First-principles data

MgCu2 (Fd-3m), wavelength: 800, thickness: 10 by PBEsol, from the optical spectrum → plasma frequency of the Drude term 7.44 eV
CsAgIn2Te4 (C2/c) by r2SCAN+rVV10 → modulus of elasticity in shear 8 GPa, E-modulus 21 GPa
Nb2N (Pnnm) by r2SCAN → volume per atom 13.5 Å3/atom
CdAlGe3Si3AsS (11-20) (R3m) by r2SCAN → surface energy σ 1.05 J/m²
Sc3CN (01-11) (P3m1) by r2SCAN → surface energy σ 1.57 J/m²
MnSi3P5 (P1) by r2SCAN → mass density 3.42 g/cm^3, energy above the lowest-energy combination of other phases 64 meV atom⁻¹, cohesive energy per atom 4.01 eV/atom
CeSbNTe2 (R-3m) by HSE06 → computed min. direct gap 0.74 eV
Co2PdTe4 (Fd-3m) by the Boltzmann equation for a metal (r2SCAN, scaled by Ziman's formula, with PBEsol's spin-orbit correction) → ρph(77 K) from Ziman's formula (r2SCAN, with any SOC correction) 10.72 μΩ cm